Calculated properties

BaGaIrNi [No. 160] by GAM => density of states N(E) averaged over approximately EF ± 0.2 eV 0.844 states/eV per atom, Fermi-surface average of vF 2.691 10⁵ m/s